single Ne atom on free-standing graphene with a divacancy whose 4 edge carbons are substituted by N | rev-vdW-DF2 on r2SCAN+rVV10 geometries (remark: r2SCAN+rVV10 missed its lab check on the few such cases measured; partly strain, at r2SCAN+rVV10's lattice constant) | permeation TS energy (gas-phase reference): 3.07 eV | ΔE‡ for passage through the sheet from the physisorption well: 3.12 eV